First-principles data

| compound | case | theory | remark | result |
|---|---|---|---|---|
| low-cristobalite SiO2(101) with 4.9 single silanol groups per square nanometre | reaction O-SiMe3* + ZrCp(NMe2)3 → O-Zr(C5H5)(NMe2)2* + SiMe3(NMe2) (inhibitor's displacement; following O-H* + SiMe3(NMe2) → O-SiMe3* + HNMe2; the grafted Si is bonded to one O of the surface), 1.63 nm² cell | RPBE//r2SCAN+rVV10 | not checked against measurements; includes a rearrangement after desorption | E_des of the gaseous product -2.75 eV |
| amorphous Si3N4 with 4.3 NH2 and 4.3 NH per 100 Å² of surface | reaction N-H* + HfCp2Cl2 → N-Hf(C5H5)2Cl* + HCl (HfCp2Cl2 = dichlorobis(cyclopentadienyl)hafnium) at a full inhibitor layer of acetylacetone (enol) (bound by Hacac + NH2* → C5H7O2* + NH3; 3.4 per nm²), 1.16 nm² cell, gas at 10 Pa | transition-state theory on rev-vdW-DF2//r2SCAN+rVV10 | not checked against measurements; from a constrained structure, not a true saddle; its edge-sharing tetrahedra may be unusually reactive; one patch of a glass that a learned potential made; the final products' energy is unknown; the slab has a lower form; with estimated vibrations | log10 of the net turnover frequency in s⁻¹ at 150 °C, neglecting competing reactions -100.9; log10 of the net turnover frequency in s⁻¹ at 250 °C, neglecting competing reactions -82.1; log10 of the net turnover frequency in s⁻¹ at 350 °C, neglecting competing reactions -69.3 |
| hydrogenated amorphous silicon carbonitride (SiCN:H) with 39% H (modelled as Si36N22C28H54) | reaction Si-CH3 + NH3 → Si-NH2 + CH4 of one molecule with one Si-CH3 bond, at one 1.85 Å bond picked for a low product, with the attacked Si bonded to 2 N and 2 C, and the leaving C to 3 H and 1 Si at angles of 108°, 110° and 114° to the bond | PBE0-D3(BJ) on r2SCAN+rVV10 geometries | the same calculation in r2SCAN+rVV10 missed its lab check on reaction energies; the glass is a bond-switching model | energy change on reaction (starting from the free gas and the empty glass, by-product lost to the gas phase, negative if energetically favoured) -0.94 eV |
| Y-doped wurtzite Al0.75Sc0.25N with Y on 8.33% of cation sites | (0001) film at -1% biaxial strain, one quasi-random Al32Sc12Y4N48 cell, uniform polarization reversal through the layered hexagonal structure | HSE06 on r2SCAN+rVV10 geometries | - | calculated band gap (at the transition state) 2.59 eV |
| an isolated pair of neutral P and Tl atoms | lowest electronic state found, relative to the separate atoms | scalar-relativistic LDA | not checked against measurements | interaction potential at an internuclear distance of 0.6 Å 985.4 eV; interaction potential at an internuclear distance of 0.7 Å 591.6 eV; interaction potential at an internuclear distance of 0.8 Å 359.3 eV; interaction potential at an internuclear distance of 0.9 Å 219.8 eV |
| the gas-phase addition MoOCl3 + CH3OH → Mo(CH3O)(OH)Cl3 | - | ωB97M-V//ωB97X-D3(BJ) | not checked against measurements | activation enthalpy at 298 K relative to the separated reactants on the doublet surface 67.4 kJ mol⁻¹ |
| near-interface indium vacancy in a-HfO2/a-In3GaZn2O8 | 3.2 Å into the amorphous In3GaZn2O8 from interface 1 | HISS | one site in one model; shallow levels aren't counted; includes a wider rearrangement of the stack; a broken-symmetry spin state | most stable defect charge state with the Fermi energy at the amorphous In3GaZn2O8 valence-band edge 2 e; equilibrium charge state at EF = EC in a-In3GaZn2O8 -3 e |
| bare TiN(100) surface | reaction [C2H3O2]* + MoF6 → F* + [C2H3O2]MoF5* at a full inhibitor layer of acetic acid (bound by AcOH → C2H3O2* + ½ H2; 5.6 per nm²), 1.78 nm² cell | r2SCAN+rVV10 | not checked against measurements; from a constrained structure, not a true saddle; the adsorbed precursor is ionized, so this holds only at about one per cell | activation barrier from the adsorbed state 0.59 eV |